Al on Se's site in free-standing monolayer 2H-MoSe2 / hybrid DFT (HSE06) (remark: such sites, shapes and spins missed their lab check) / distance from the Al atom to its nearest neighbour, Mo (charge -1): 2.48 Å / Bader charge of the Al atom (charge -1): 1.47 e